{"compound": "CaAuAs", "space_group": "P-6m2, No. 187", "method": "MS-PBEl", "average volume per atom [Å3/atom]": 23.2}
{"compound": "MgCu7S5Se3", "space_group": "P3m1", "system": "+0.5% biaxial strain in the (0001) plane", "method": "SOGGA", "average volume per atom [Å3/atom]": 18.3}
{"compound": "Zn4As", "space_group": "Pm-3m, No. 221", "method": "PET-OMAD-S (machine-learned potential)", "average volume per atom [Å3/atom]": 22.0}
{"compound": "3R-MoSe2", "system": "+2% [0001] uniaxial strain", "method": "HSE06+D3", "average volume per atom [Å3/atom]": 20.5}
{"compound": "HfSi4C5", "space_group": "R3m, No. 160", "method": "MACE-MPA-0 (machine-learned potential)", "average volume per atom [Å3/atom]": 11.7}
{"compound": "La2AlSi", "space_group": "Amm2, No. 38", "system": "-1.5% equibiaxial strain in (010)", "method": "optB88-vdW", "average volume per atom [Å3/atom]": 27.2}
{"compound": "Hg7S2Te5", "space_group": "R3m, No. 160", "method": "MACE-MPA-0 (machine-learned potential)", "average volume per atom [Å3/atom]": 34.3}
{"compound": "Sn3Ge12C", "space_group": "P3m1, No. 156", "method": "GFN1-xTB (tight binding)", "average volume per atom [Å3/atom]": 24.2}